| compound | space group | theory | average distance from W to its 10 nearest neighbors [angstrom] |
|---|---|---|---|
| monoclinic W₃GeSi₅ | Cm, No. 8 | DFT-PBEsol | 2.629 |